Simulation summary

SnRh₂Y (P4/mmm), Sb substituting for Sn, substituted fraction x = 1/8; MACE-MPA-0 (machine-learned potential); substitutional energy: 0.2 eV
Ag₂PdF₆ (P-31m), neutral F vacancy, 27-atom supercell, elemental reference states; DFT (PBEsol); defect formation enthalpy ΔHf: 2.7 eV
Ni₃PtGeSi₃ (R3), neutral Ge vacancy, 32-atom supercell, elemental reference states; r2SCAN meta-GGA; defect formation enthalpy ΔHf: -1.5 eV
Pd₂CeSi₂ (I4/mmm), (100)-oriented surface, thickness t = 4.1 Å; DFT (PBEsol); γ_surf: 1.7 J/m2
MgZn3SeTe3 (Cm), (010) surface, 4.3 Å film; DFT (PBEsol); ionisation energy: 5.8 eV
1T-CoSe₂, sheet, thickness 1 layer; HSE06 hybrid DFT (remark: doubtful: it includes the strain energy of another functional's geometry); ΔEf: -0.2 eV atom⁻¹
RbC₃O₃ (C2/m), neutral O vacancy (site 2 of 2), calculated in a cell of 28 atoms; r2SCAN meta-GGA; energy at which optical absorption first reaches 10 per micrometre: 1.457 eV; optical reflectance for 589 nm light: 17.26 %; real part of the complex refractive index at 589 nm: 1.129; k (589 nm): 0.962; real part of the complex refractive index at 193 nm: 1.235; k (193 nm): 0.161
Sn₂CaTe₃ (P-3m1); OFR2; harmonic average of the effective mass of holes over crystal directions: 0.142 m0